Simulation summary

When the recoil ejection of H2O from the surface of amorphous HfO2 with 6.7 OH per nm², then modified (added HCl: 0.8 per nm²) (kick along the outward normal to the group H2O as a whole, which has 1 O-Hf bond to the surface and whose O lies 0.73 Å below the highest atom, 1.19 nm² cell at 0 K, one trajectory after a recoil of 1.911 eV) is calculated with r2SCAN molecular dynamics (remark: may be off, as the trajectory didn't conserve energy well; a learned potential made the glass), the F_restoring on H2O at t = 11.8 fs is 1.31 eV/Å, the F_restoring on H2O at t = 26.8 fs is 0.85 eV/Å, the F_restoring on H2O at t = 46.3 fs is 0.44 eV/Å, the F_restoring on H2O at t = 68.8 fs is 0.24 eV/Å, the F_restoring on H2O at t = 95.8 fs is 0.16 eV/Å and the F_restoring on H2O at t = 127.3 fs is 0.08 eV/Å.